compound, space group, theory, result
Ca3AlTi2Si3O14F, P-1, r2SCAN shifted to the HSE06 gap, long-wavelength refractive index 1.85; ε_∞ 3.41; refractive index at 589 nm 1.88; long-wavelength Δn 0.108; birefringence at 589 nm 0.126; Abbe value 32
BiXeF9, P-1, hybrid DFT (HSE06), computed energy band gap 3.86 eV
Zn3Mo2O9, P21/m, r2SCAN shifted to the HSE06 gap, energy at which direct absorption first reaches 1 per micrometre 4.58 eV; computed offset of the absorption onset above the band gap 0.09 eV; energy at which direct absorption first reaches 10 per micrometre 5.17 eV; absorption coefficient at 589 nm from direct transitions 0.00 per μm; η_max of an ideal 0.5 μm thick solar cell (direct transitions only) 0.0 %
Ba2Cr2OSe2F2, I4/mmm, DFT (r2SCAN), formation energy from the elements -2.48 eV atom⁻¹
Mg2PtGa8, P4/mmm, DFT (r2SCAN), worst-axis ρ_0λ 11.3 ×10⁻¹⁶ Ω m²
Na3BaEu2BiSb2, Amm2, r2SCAN+rVV10, distance between the nearest sodium and bismuth atoms 3.10 angstrom; distance between the nearest sodium and antimony atoms 3.12 angstrom; distance between the nearest europium and bismuth atoms 3.43 angstrom; distance between the nearest barium and antimony atoms 3.56 angstrom
Sr2BiF2, I4/mmm, DFT (r2SCAN), C_abs/V of a small sphere in water (400–700 nm) 37 μm²/μm³; C_abs/V of a small sphere in water (700–1350 nm) 3.3 μm²/μm³
TaVAl, Imma, DFT (r2SCAN), computed band gap with SOC 0.00 eV
Ba2Ga5Ge3, P-4m2, DFT (r2SCAN), formation energy from the elements -0.41 eV atom⁻¹
Sr2GdMoO6, P21/c, r2SCAN+U, average gadolinium spin moment with its induced spin polarisation included 7 Bohr magnetons; average molybdenum spin moment with its induced spin polarisation included 1 Bohr magnetons
BaAgZnBi2, I-4m2, r2SCAN+rVV10, cell volume per atom 28.9 Å³/atom
FeCuZn, I4mm, DFT (r2SCAN), Fe atomic magnetic moment μ(Fe) 2.90 Bohr magnetons; Zn atomic magnetic moment μ(Zn) -0.05 Bohr magnetons
Tl2HgNpBr6, R3, r2SCAN+rVV10 shifted to the HSE06 gap, ordinary refractive index at 589 nm 2.07; refractive index along the c axis at 589 nm 2.18
Ti2MoTc3, P4/mmm, DFT (r2SCAN), cell volume per atom 14.8 Å³/atom
Ba3Ni4In4, I-43m, DFT (r2SCAN), interband ε_2 at 0.5 eV 60; interband ε_2 at 0.75 eV 37; interband ε_2 at 1 eV 20; interband ε_2 at 1.25 eV 27; interband ε_2 at 1.5 eV 21; interband ε_2 at 2 eV 16
MnSnF4, C2/c, r2SCAN+U, modulus of rigidity 24.2 GPa; modulus of elasticity in tension 64.7 GPa; Poisson ratio 0.34; mass per unit volume 4.71 g/cc; hydrostatic bulk modulus 64.6 GPa; elastic anisotropy index Aᵁ 0.22